DFT results

1. the gas-phase reaction TiCpCl3 → TiCpCl2 + Cl: a collision-limit estimate on r2SCAN-D4//PBE0-D3(BJ) with Lindemann falloff (remark: not checked against measurements) log10 of an upper bound on the rate constant in s⁻¹ (300 °C, in 100 Pa of N2) -17.4
2. amorphous Al2O3 with 7.2 OH per nm², reaction [C8H17S]* + MoO2Cl2 → Cl* + [C8H17S]MoO2Cl at a full inhibitor layer of 1-octanethiol (bound by OctSH + OH* → C8H17S* + H2O; 4.5 per nm²), less one molecule per cell,, 1.11 nm² cell, gas at 10 Pa: transition-state theory on rev-vdW-DF2//r2SCAN+rVV10 (remark: not checked against measurements; from a constrained structure, not a true saddle; one patch of a glass that a learned potential made; the slab has a lower form; the true top may be higher; with estimated vibrations) log10 of the net rate per site in s⁻¹, ignoring competing reactions (250 °C) 0.9, log10 of the net rate per site in s⁻¹, ignoring competing reactions (400 °C) 0.6, log10 of the net rate per site in s⁻¹, ignoring competing reactions (550 °C) 0.5
3. amorphous SiO2 with one OH group per six Si atoms (Si36O75H6 model), reaction Si-OH + H2O → Si-OH + H2O of one molecule with one Si-OH bond, at one 1.62 Å bond picked for a low transition state, with the attacked Si bonded to 4 O, and the leaving O to 1 H and 1 Si at an angle of 114° to the bond, before the molecule comes: r2SCAN+rVV10 (remark: the glass is a bond-switching model) Bader charge of the attacked Si 3.25 e, Bader charge of the leaving O -1.46 e
4. V_O centre in the near-interface region of the Al2O3/4H-SiC(0001) system, depth 3.4 Å in a-Al2O3 from interface 1 with the Si face (0001) of 4H-SiC, site with 3 Al neighbours: HSE (remark: one site in one model; a metastable level; includes a wider rearrangement of the stack; not converged with the cell's size; this method missed its lab check; includes rebonding) vertical level above valence band of 4H-SiC (charge +1 to 0) 3.11 eV, relaxation energy after the vertical transition (charge +1 to 0) 2.02 eV, mass-weighted displacement ΔQ between the charge states (+1/0) 15.5 amu^½ Å
5. pyridine adsorbed on bare bixbyite Y2O3(111), coverage 0.52 per nm², intact: r2SCAN+rVV10 shortest bond from adsorbate C to surface Y 3.04 Å, shortest bond from adsorbate N to surface Y 2.66 Å, largest change in C-N bond length on adsorption 0.012 Å
6. GaN, As_i center: r2SCAN with HSE06 band edges (remark: a lower state may be missing; the host's gap may be too narrow) transition level above valence band (+1/0) 1.85 eV, transition level below conduction band (+1/0) 1.36 eV, transition level above valence band (0/-1) 2.79 eV, transition level below conduction band (0/-1) 0.42 eV
7. alpha-quartz SiO2 in No. 154, nearest-neighbor As_Si–P_Si pair, charge -1, spin 1/2, about C1 symmetry, nucleus: As with 3 O at 1.82 to 2.07 Å, part of the defect and with the most spin: PBEsol on HSE06 geometries (remark: this charge is never the stable one) quadrupole coupling eQVzz/h of ⁷⁵As -236 MHz, net spin on the atom (in its Voronoi cell) 0.646 electrons
8. B in fcc Rh (at the Σ3 (112)[1-10] STGB), interstitially segregated, 1.41 solute atoms per square nanometre: r2SCAN + Landauer transport (remark: this method missed its lab check on pure metals' clean boundaries; may not be converged) specific resistance added to the clean boundary's -0.005 fΩ m², specific resistance 0.363 fΩ m², mean electron reflection probability 45.6 %, Landauer conductance per area 1.257 ×10¹⁵ S/m²
9. c-[C(CC)CHCHCHCHCH]* + O* → c-[C(CC)CCHCHCHCH]* + OH* on Ru(10-15): RPBE//rev-vdW-DF2 activation barrier from the separately adsorbed reactants 1.67 eV
10. amorphous In-Ga-Zn-O (In:Ga:Zn = 3:1:2), In atom (neighbours O at 2.08, 2.08, 2.14, 2.18 and 2.30 Å; H at 2.44 Å; nearest metal In at 3.05 Å; 2.44 Å from the defect) at interstitial H (charge 0; as H on metal; nearest metals Zn at 1.9 Å, In at 2.1 Å, In at 2.4 Å, Zn at 2.8 Å and In at 3.3 Å): LAK on r2SCAN geometries (remark: a learned potential made the glass; the structure isn't a minimum in HSE06; this form is never the stable one in HSE06) net s spin on the atom (in its PAW sphere) -0.003 electrons, net p spin on the atom (in its PAW sphere) -0.002 electrons, net d spin on the atom (in its PAW sphere) 0.005 electrons
11. MeOH adsorbed on bare bixbyite In2O3(111), not dissociated, surface concentration 0.56E14 cm-2: r2SCAN+rVV10 deformation energy of the surface 0.07 eV, deformation energy of the adsorbate 0.05 eV, interaction energy of the deformed adsorbate and surface -1.24 eV, nonlocal dispersion term of the adsorption energy -0.18 eV, zero-point energy change on adsorption 0.06 eV, highest harmonic wavenumber of the adsorbate 3155 cm-1
12. V_O defect in the interface region of Al2O3 on Al0.25Ga0.75N(0001), 1.1 Å into amorphous Al2O3 from interface 2 (N face, (000-1), of Al0.25Ga0.75N), site bonded to 3 Al: HSE (remark: one site in one model; a nearby site is lower; a lower state of another sort isn't counted; the defect moves or rebonds away from this site; a lower structure may be missing; this method missed its lab check; includes rebonding) mass-weighted displacement ΔQ between the charge states (+2/0) 16.5 amu^½ Å
13. m-Hf0.5Zr0.5O2 (111) slab in vacuum (P21/c, 3 cation layers), Hf/Zr alternating plane by plane, lateral cell relaxed, areas of the unrelaxed cut, unpassivated: HSE06 on r2SCAN+rVV10 geometries (remark: not checked against measurements; the k-mesh can miss a band edge) electron affinity (from the bulk band edge, mean of both faces) 2.63 eV
14. amorphous In-Ga-Zn-O (In:Ga:Zn = 4:2:3), O atom (neighbours Ga at 1.91 Å (which has 4 O), Zn at 2.00 Å (3 O), In at 2.13 Å (5 O); 2.35 Å from the defect) at an O vacancy holding one H (charge -1; as H on metal; the missing O was bonded to 1 In, 1 Ga and 2 Zn; nearest metals Zn at 1.6 Å, In at 2.0 Å, In at 2.2 Å, Zn at 2.3 Å and Ga at 3.0 Å): r2SCAN ΔSCF (remark: not checked against measurements; a learned potential made the glass; it may ionize in a larger cell; metals trap two of the electrons, and in HSE06 such forms are almost never as stable as charge +1; without the cell's charged background, about 0.2 eV higher per unit of positive charge) core-level O 1s binding-energy shift (relative to its element's mean in the defect-free film) -0.37 eV
15. c-BN, O_i center, charge state +1, 1 unpaired electron: GGA-PBEsol (remark: from a small supercell, whose images affect the defect strongly) on-site force constant of O (softest direction) 10.3 eV/Å², on-site force constant of O (intermediate direction) 35.1 eV/Å², on-site force constant of O (stiffest direction) 74.0 eV/Å²
16. the gas-phase dissociative ionization e⁻ + InCl2(OSiMe3) → InCl2 + OSiMe3⁺ (rearranged) + 2 e⁻: PBE0-D3(BJ)//ωB97X-D3(BJ) (remark: not checked against measurements) thermochemical threshold energy at 0 K 9.54 eV
17. dissociation of gaseous GeCl2Br⁺ into GeClBr and Cl⁺: ωB97M-V//ωB97X-D3(BJ) (remark: not checked against measurements) dissociation energy at 0 K 6.58 eV
18. aqueous [WF7(OH)]²⁻, dodecahedral, singlet: B3LYP-D4/C-PCM with no outer waters O-H bond length of the most positive H 0.972 Å, zero-point energy 77.2 kJ/mol, coordination number of W 8
19. gas-phase reaction SnMe3(OSiH3) → SnMe2(OSiH3) + Me: PBE0-D3(BJ) bond dissociation enthalpy at 298 K 282.4 kJ/mol, reaction entropy at 298 K and 1 bar 153 J/(mol K)
20. amorphous InGaZnO4 of low density (5.24 g/cm³), 12 O atoms (those within 4 Å of the defect) at an O vacancy (charge 0; the missing O was bonded to 1 In, 1 Ga and 1 Zn; nearest metals In at 1.4 Å, Ga at 1.4 Å, Zn at 2.6 Å, Zn at 3.4 Å and Zn at 3.5 Å): r²SCAN (remark: not checked against measurements; a learned potential made the glass) mean initial-state O 1s binding-energy shift (relative to the same atoms without the defect) 0.12 eV
21. Nb in Im-3m, free-standing 1.09 nm diameter [110] nanowire, 24 atoms per repeat, 300 K, current along the wire: RPBE on rescaled r2SCAN geometries (remark: not checked against measurements; functionals differ widely on its moments; the k-mesh may miscount a channel) ballistic conductance 10.9 G₀, ballistic conductance per cross-sectional area 0.895 ×10¹⁵ S/m², ratio to the bulk's ballistic conductance per area 0.488, ratio to the bulk's conductivity (at the same constant relaxation time) 0.312
22. w-AlN:Y with Y at 33.3% of cation sites, fully relaxed Al32Y16N48 supercell, one special quasi-random structure: LDA (remark: not checked against measurements) lattice constant a 3.325 Å, lattice constant c 5.108 Å
23. gas-phase ion-pair formation e⁻ + IrCp(OH2) → IrCp⁻ + H2O⁺ + e⁻: r2SCAN-D4//ωB97X-D3(BJ) (remark: not checked against measurements; a ground state's spin is unsure) thermochemical threshold energy at 0 K 12.09 eV
24. rutile (110) TiO2/ZrO2 SL, 1 and 1 cation planes in turn, stress-free, space group Pc, the ideal rutile cell's axes a ≤ b: LDA (remark: the same calculation in r2SCAN+rVV10 missed its lab check; the cell is polar, so this may be a frozen ferroelectric's response; undoped rutile TiO2 comes out much too soft) soft-mode frequency along a 166 cm-1, soft-mode frequency along b 166 cm-1, soft-mode frequency along c 65 cm-1, soft-mode share of the ionic permittivity along a 0.44, soft-mode share of the ionic permittivity along b 0.44, soft-mode share of the ionic permittivity along c 0.61
25. vacancy-compensated Pbcn-HfO2 containing 6.25 at.% Al and 3.12 at.% Ti on a cation basis with 1.56% of its O sites empty, fully relaxed Hf29Al2TiO63 supercell, one special quasi-random structure: HSE06 on r2SCAN+rVV10 geometries (remark: not checked against measurements) calculated band gap (counting any defect levels) 5.15 eV
26. 4H-SiC in No. 186, Mn_Si center, Si(h) site, total magnetization 2 μ_B (q = +1) and 3 μ_B (q = 0): DD-r2SCAN (remark: from an extrapolated curve; such barriers missed their lab check, and real ones can be far lower) classical capture barrier from the configuration-coordinate curves (electron capture at charge +1) 2.26 eV
27. gaseous Zn(OSiH3), name: (siloxo)zinc: ωB97M-V//ωB97X-D3(BJ) (remark: not checked against measurements; the ion is at best metastable) adiabatic ionization energy 8.73 eV
28. entrance-channel complex of the gas-phase MoCl5 + Al(CH3)3 → Mo(CH3)Cl4 + Al(CH3)2Cl exchange reaction, S = 1/2: ωB97X-D3(BJ) Al-Cl distance (bond that the reaction forms) 2.56 Å, Al-Cl Mayer bond order (bond that the reaction forms) 0.28
29. EtSH/Mo(110) (clean surface), coverage 0.89 per nm², reacted: split into C2H5S (on Mo) and H (on Mo), 1 S-H bond opened: vdW-DF2 (remark: the same calculation in r2SCAN+rVV10 missed its lab check; other products may be lower) reactive adsorption energy from the gas (negative if exothermic) -2.53 eV
30. aqueous cleavage of the Sn-O bond of Sn(OH)3-OZn(OH)(H2O)2 (a cluster model of an oxide of In, Ga, Zn or Sn, such as IGZO or ITO) by water, hydrolyzed in pure water, 3 more waters included explicitly: ωB97M-V/C-PCM//B3LYP-D4 (remark: this method missed its lab check; the metal has fewer neighbors than in many solids, so may react far more easily than its film; the metal may hold too few waters; ωB97M-V's barriers on metals are below measured ones; forms with a further bridge, which can be much lower, were left out) Gibbs energy barrier at 25 °C (largest rise from the reactants or any minimum reached first) 53.0 kJ/mol, log10 of the Eyring rate per bond in s⁻¹ (25 °C, in pure water) 3.5
31. gas-phase reaction TaCl(OiPr)4 → TaCl(OiPr)3 + OiPr: PBE0-D3(BJ) Ta-O distance to the leaving ligand in the reactant 1.882 Å, total Wiberg-Mayer bond order to the leaving ligand 0.97, relaxed force constant of the bond that breaks 378 N/m, Bader charge on the leaving ligand in the reactant -0.56 e, electronic dissociation energy to unrelaxed fragments 525 kJ/mol
32. gas-phase ligand exchange between IrF6 and TiCl4 to form IrClF5 and TiCl3F: PBE0-D3(BJ)//ωB97X-D3(BJ) (remark: not checked against measurements; strong spin-orbit coupling is left out) reaction enthalpy at 298 K -59.5 kJ/mol